First-principles data

[r²SCAN+rVV10] octafluorocyclobutane adsorbed on Ru(0001), with a quarter layer of O in hcp hollows (2×2), molecularly adsorbed at 0.99 per nm²: d_min(F_ads-Ru_surf) = 2.63 Å, largest change in d(C–F) from the free to the adsorbed molecule = 0.029 Å